La$_{3}$YO$_{6}$ (C2/m), gap: HSE06, wavelength: 420, thickness: 500 by DFT-r2SCAN -> theoretical Kane energy of the transition across the least direct gap 0.01 eV
GeS$_{4}$ (C2/c), treated as non-magnetic by r2SCAN+rVV10 -> volume 25 Å³/atom
SrCo$_{2}$NbN$_{3}$ (Cmcm) by DFT-r2SCAN -> formation energy -0.5 eV/atom
LiNi$_{4}$O$_{8}$ (F$\bar{4}$3m), double counting: following, bands: pbesol, kelvin: 600 by PBEsol+DMFT at 600 K -> magnetic ions' share of the states at the poorer edge of the gap by DMFT, taken as 0 if there is no gap or a wide band sets it 0.00 %
beta-lead difluoride by G0W0 with spin-orbit coupling -> theoretical band gap 6.7 eV; vs expt.: band gap = 5.0 eV (cubic)
NaCd2InS4 (R32) by r2SCAN+rVV10 -> shear modulus 5 GPa, Young's modulus 13 GPa
Nb$_{3}$V$_{2}$O$_{8}$ (P$\bar{1}$) by DFT-r2SCAN -> volume 11 Å³/atom
Cu2O2(SeO4) (P42/mcm) by r2SCAN+rVV10 -> largest atomic moment 0.74 μB, magnetisation 0.22 T, size of the spin polarisation at Fermi level 100 %, lead of parallel spins over the best other order 14 meV per magnetic atom
Ni$_{2}$Pd$_{6}$H (Fm$\bar{3}$m), (100) slab by DFT-r2SCAN -> surface energy 1.6 J/m2
Fe$_{9}$(OH)$_{27}$·5H$_{2}$O (P1) by r2SCAN+U+rVV10 -> largest atomic moment 4.03 μB, magnetisation 0.09 T, lead of parallel spins over the best other order -116 meV per magnetic atom
MnAlF$_{7}$ (C2) by r2SCAN+U -> formation energy -3.1 eV/atom
Ti$_{3}$C (P6$_{3}$22) by DFT-r2SCAN -> density 4.47 g/cm³, energy above competing phases 98 meV/atom, cohesive energy 5.88 eV/atom, states at Fermi level 0.85 per eV per atom
SrScAlTiO6 (R3) by DD-r2SCANH with spin-orbit coupling -> theoretical band gap 5.9 eV
Fe$_{2}$BiO (I4$_{1}$/amd) by PBEsol+DMFT at 600 K with a fixed double counting -> magnetic ions' share of the states at the poorer edge of the gap by DMFT, taken as 0 if there is no gap or a wide band sets it 0.00 %, mean lasting moment of the Fe atoms by DMFT 2.71 μB
BiAl2Se5 (P21/c) by r2SCAN+rVV10 -> net magnetic moment 0.0 μB/atom
AgGeF$_{3}$ (Cmc2$_{1}$) by DFT-r2SCAN -> density 5.28 g/cm³, energy above competing phases 53 meV/atom, cohesive energy 3.77 eV/atom